Computed values

r²SCAN+rVV10+SOC gives Ga₂InN₂Sb in Cm, #8 (remark: doubtful) a density of states within about 0.4 eV of the Fermi energy of 0.155 states/eV per atom.
PBEsol predicts that rock-salt ScS in Fm3̄m, #225 (-2.25% [001] uniaxial strain, lateral dimensions fixed) has a lowest zone-center optical phonon frequency (negative if imaginary) of 322.9 cm^-1.
r2SCAN gives AlPtRuMn in F4̄3m, #216 (remark: without LO-TO splitting) a highest-frequency Γ mode without LO–TO splitting of 300 cm^-1.
PBEsol gives GaIn₃P₃As in Amm2, #38 (+1% (001) biaxial strain) a V/N of 24.9 Å^3/atom.
HSE06 gives RbCaH2F in P4/mmm a unit-cell edge length a of 4.524 Å, a c-axis lattice parameter of 4.471 Å, a ρ of 2.660 g/cm3 and an average distance from each atom to its closest neighbor of 2.435 Å.
PET-OMat-S (machine-learned potential) predicts that Al₄Ga₃InAs₈ in R3m, #160 has a lowest zone-center optical phonon frequency (negative if imaginary) of 29.50 cm^-1, a mean κ_lat (T = 300 K) of 17.58 W m-1 K-1, an in-plane (⊥ c) lattice thermal conductivity at room temperature of 21.52 W m-1 K-1, a phonon thermal conductivity along the c-axis at room temperature of 9.693 W m-1 K-1 and a directionally averaged lattice thermal conductivity at room temperature without isotope scattering of 17.72 W m-1 K-1.
PBEsol predicts that Bi₄Mg₄Rb₂KCs in I4mm, #107 (fixed CsKRb₂Mg₄Sb₄ cell) has a theoretical bandgap energy of 0.53 eV.
mBEEF gives ZnHg₂PbTe₄ in Pmm2, #25 (remark: doubtful: the gap is so narrow that the bands may be inverted) a m_e* of 0.17 mₑ.